Compound  Case  Method  Remark  Energy per atom relative to the bulk metal [eV]  Binding energy per atom against free atoms (positive if bound) [eV]
a 2-atom Ir cluster on TiN(111), with a full layer of O in the places of the next N, and H on one O in three  lowest form found, unreacted with the surface  GGA-PBEsol  the same calculation in r2SCAN+rVV10 missed its lab check; rests on an intact structure that is metastable against reacting with the surface; an idealized termination  4.67  3.71
rhodium cluster (n = 2) on a bare monoclinic-phase HfO2(-111) substrate  minimum-energy configuration found, non-reacted with the surface  rev-vdW-DF2  the same calculation in r2SCAN+rVV10 missed its lab check  2.49  3.62